{"formula": "gaseous Co(vtms)(CO)(NO)", "case": "name: carbonyl(nitrosyl)(vinyltrimethylsilane)cobalt", "xc": "ωB97M-V without VV10//ωB97X-D3(BJ)", "remark": "not checked against measurements; spin-contaminated", "mean static electronic polarizability [Å³]": 22.1}